## B20 chromium monosilicide, under biaxial strain of +3% in the (111) plane, other dimensions fixed
BEEF-vdW results
strain energy: 30.55 meV atom⁻¹
average in-plane stress (tensile positive): 12.66 GPa

## Ga5AsSb4 (I-4), +1.5% biaxial strain in the (110) plane, other dimensions held
r²SCAN results
strain energy: 4.795 meV atom⁻¹
average in-plane stress (tensile positive): 1.916 GPa

## Sr7In3O2 (Cmmm), -2% axial strain in the [100] direction
MACE-MPA-0 (machine-learned potential) results
strain energy: 1.648 meV atom⁻¹
applied uniaxial stress (σ > 0 for tension): -0.917 GPa

## Mn5Co6Ge (Immm), +1% axial strain in the [001] direction
PET-OMat-S (machine-learned potential) results
strain energy: 0.873 meV atom⁻¹
applied uniaxial stress (σ > 0 for tension): 2.478 GPa

## NbMo2O6 (P42/mnm), +3% biaxial strain in the (100) plane
r²SCAN results
remark: doubtful
strain energy: 17.93 meV atom⁻¹

## Ti6Si2BC (C2/m), (001)-plane biaxial strain: +2%
MACE-MPA-0 (machine-learned potential) results
strain energy: 9.035 meV atom⁻¹
average in-plane stress (tensile positive): 5.199 GPa

## Mn2Co3Si (Cmmm), (001)-plane biaxial strain: -3%
SevenNet-0 (machine-learned potential) results
strain energy: 4.321 meV atom⁻¹
average in-plane stress (tensile positive): -1.343 GPa

## D1a WNi4, under biaxial strain of +3% in the (110) plane, other dimensions fixed
PET-OMAD-S (machine-learned potential) results
strain energy: 31.69 meV atom⁻¹
average in-plane stress (tensile positive): 13.90 GPa

## ordered MgMo0.75W0.25N2 (Imm2), under biaxial strain of -3% in the (001) plane, other dimensions fixed
MACE-MPA-0 (machine-learned potential) results
strain energy: 26.61 meV atom⁻¹
average in-plane stress (tensile positive): -15.00 GPa

## BaCu3O4 (Cmmm), +2.25% uniaxial strain along [001]
MACE-MPA-0 (machine-learned potential) results
strain energy: 1.546 meV atom⁻¹
applied uniaxial stress (σ > 0 for tension): 1.383 GPa

## IrPtNi2Al4 (I4mm), +3% axial strain in the [110] direction
MACE-MPA-0 (machine-learned potential) results
strain energy: 1.613 meV atom⁻¹
applied uniaxial stress (σ > 0 for tension): 1.038 GPa

## CCl3F3Ge (C2/m), +3% uniaxial strain along [100]
r2SCAN+D3(BJ) results
strain energy: 0.685 meV atom⁻¹
applied uniaxial stress (σ > 0 for tension): 0.315 GPa

## In2Au4BiSb (Amm2), -1.6% axial strain in the [010] direction
PBEsol results
remark: doubtful
strain energy: 0.584 meV atom⁻¹

## ordered Sn0.5625Si0.4375 (P3m1), (0001)-plane biaxial strain: -1.5%
MACE-MPA-0 (machine-learned potential) results
strain energy: 3.436 meV atom⁻¹
average in-plane stress (tensile positive): -1.285 GPa

## L21 TiCo2Al, +2% axial strain in the [001] direction
LDA results
remark: doubtful
strain energy: 1.046 meV atom⁻¹
applied uniaxial stress (σ > 0 for tension): 0.037 GPa

## VFeIrNi (Pmmm), (001)-plane biaxial strain: +1%
MACE-MPA-0 (machine-learned potential) results
strain energy: 2.586 meV atom⁻¹
average in-plane stress (tensile positive): 3.277 GPa